DFT results

TbNiC2 (Amm2) by r2SCAN (remark: 4f levels left out) -> theoretical band gap 0.00 eV
Sr7Al4Si9 (Fmm2) by r2SCAN -> theoretical band gap 0.00 eV